1. single W adatom on the Ru(0001) surface alloy with 25 at.% Si in the outermost layer: DFT-PBEsol (remark: the added element's arrangement is assumed) energy change for site exchange with a surface atom -0.493 eV
2. a single Cu adatom on Mo(110) with Zn in a quarter of its top layer: r2SCAN+rVV10 (remark: the added element's arrangement is assumed) energy change for site exchange with a surface atom -0.144 eV
3. a single Mo adatom on Ir(100): r2SCAN+rVV10 energy change for site exchange with a surface atom -0.042 eV
4. a single W adatom on Al(111): r2SCAN+rVV10 (remark: functionals disagree on its spin) energy change for site exchange with a surface atom -3.461 eV
5. W adatom (single) on W(110), top layer W_3Pt in composition: r2SCAN+rVV10 (remark: the added element's arrangement is assumed) energy change for site exchange with a surface atom -1.710 eV
6. one Mo adatom on strained Cu(100) (εxx = εyy = +3%): r2SCAN+rVV10 energy change for site exchange with a surface atom -0.605 eV
7. single Mo adatom on one layer of pseudomorphic Co on Rh(111): DFT-PBEsol (remark: the adatom is metastable, as it's lower once it enters or rearranges the surface; it's partly embedded in the top layer; the added element's arrangement is assumed) energy change for site exchange with a surface atom -0.443 eV
8. copper adatom on palladium (100): DFT-PBEsol energy change for site exchange with a surface atom 0.215 eV